Computed values

With HSE, we obtain for Ir5Al7 (P3m1) (lattice parameters set to Ir5Co7 values) a theoretical band gap of 0.0 eV.
With r2SCAN+rVV10, we obtain for Cd4ZnGaN2 (P-6m2) a theoretical band gap of 0.0 eV.
With WC, we obtain for V8Ta (I4/mmm) a theoretical band gap of 0.0 eV.
With HSEsol, we obtain for Si7C (Pmm2) (on the lattice of Ge7C) a theoretical band gap of 0.4 eV.
With mBJ+SOC, we obtain for SnO2 (I-42d) a theoretical band gap of 4.6 eV. In the lab, SnO2 (rutile, P42/mnm) shows a band gap of 3.7 eV (0 K).
With HSE, we obtain for In3Na2TiO6 (C2/m) a theoretical band gap of 0.3 eV.
Calculations on Cd6S2SeTe3 (Cm) (+2% biaxial strain in (001), no Poisson relaxation) with HSE yield a theoretical band gap of 1.2 eV.
With TM, we obtain for In2TiS3 (P21/m) a theoretical band gap of 0.0 eV.
Calculations on a two-dimensional crystal of SnGeSb4Se8 with vdW-DF3-opt2 (remark: doubtful: so small a gap may close between the k-points) yield a theoretical band gap of 0.0 eV.
Calculations on TiRh3B (Pm-3m) with HSE yield a theoretical band gap of 0.0 eV.
Calculations on SrSnZr2O6 (R3) (pressure: 4 GPa) with HSE yield a theoretical band gap of 3.7 eV.
With optB88-vdW, we obtain for TaPdTe4 (Cm) a theoretical band gap of 0.0 eV.